Computed values

Task: estimate the B3LYP-D4/C-PCM result for the first intermediate in the aqueous cleavage of the Si-N bond of Si(NHSiH3)2(OH)-NHSiH3 (a cluster model of silicon nitride) by F⁻ with NH4⁺ (3 further explicit waters, etchant at 1 mol/L, its parts already together, associative path; at this point: adduct).
Answer: Si(central)–N(leaving) bond length 1.764 angstrom, Si–F distance to the incoming group 1.792 angstrom and ∠(new bond, bond to LG) 87 °

Task: estimate the B3LYP-D4/C-PCM result for the second intermediate in the aqueous cleavage of the Si-N bond of Si(NH2)3-NH2 (a cluster model of silicon nitride) by water (6 further explicit waters, in pure water, associative path; at this point: adduct).
Answer: Si(central)–N(leaving) bond length 2.075 angstrom, Si–O distance to the incoming group 1.745 angstrom and ∠(new bond, bond to LG) 178 °

Q: What does B3LYP-D4/C-PCM give for the second transition state in the aqueous cleavage of the Si-N bond of Si(NHSiH3)F2-NHSiH3 (a silicon nitride cluster model) by OH⁻ with N(CH3)4⁺ (3 further explicit waters, etchant at 1 mol/L, its parts already together, associative path; at this point: H transfer)?
A: The Si(central)–N(leaving) bond length is 1.902 angstrom and the magnitude of the imaginary frequency ν‡ is 844 1/cm.

Task: estimate the B3LYP-D4/C-PCM result for the fourth intermediate in the aqueous cleavage of the Si-N bond of Si(NHSiH3)2(NH2)-NHSiH3 (a cluster model of silicon nitride) by HF2⁻ (3 further explicit waters, etchant at 1 mol/L, associative path; at this point: adduct).
Answer: Si(central)–N(leaving) bond length 2.043 angstrom, Si–F distance to the incoming group 1.735 angstrom and ∠(new bond, bond to LG) 179 °

Q: What does B3LYP-D4/C-PCM give for the first transition state in the aqueous cleavage of the Si-N bond of SiF2-NH in the ring SiF2NH(SiH2NH) (a cluster model of silicon nitride) by F⁻ (3 further explicit waters, etchant at 1 mol/L, associative path; at this point: Si-F forms)?
A: The Si(central)–N(leaving) bond length is 1.705 angstrom, the magnitude of the imaginary frequency ν‡ is 39 1/cm, the d(Si–F) of the forming bond is 3.011 angstrom and the forming bond–leaving group bond angle is 164 °.

Task: estimate the B3LYP-D4/C-PCM result for the second intermediate in the aqueous cleavage of the Si-N bond of Si(NH2)F2-NHSiH3 (a cluster model of silicon nitride) by OH⁻ with N(CH3)4⁺ (3 further explicit waters, etchant at 1 mol/L, its parts already together, associative path; at this point: adduct).
Answer: Si(central)–N(leaving) bond length 2.046 angstrom, Si–O distance to the incoming group 1.643 angstrom and ∠(new bond, bond to LG) 89 °

Q: What does B3LYP-D4/C-PCM give for the third TS of HF2⁻-induced Si–N bond scission in aqueous Si(NH2)2(OH)-NHSiH3 (a molecular model of silicon nitride) (6 further explicit waters, etchant at 1 mol/L, associative path; at this point: Si-N breaks)?
A: The Si(central)–N(leaving) bond length is 2.497 angstrom and the magnitude of the imaginary frequency ν‡ is 107 1/cm.

Q: What does B3LYP-D4/C-PCM give for the second saddle point along the path for aqueous-phase Si–N cleavage by H2PO4⁻ in a Si(NH2)(OH)2–NH2 cluster representing silicon nitride (3 further explicit waters, etchant at 1 mol/L, associative path; at this point: H transfer)?
A: The Si(central)–N(leaving) bond length is 1.979 angstrom and the magnitude of the imaginary frequency ν‡ is 704 1/cm.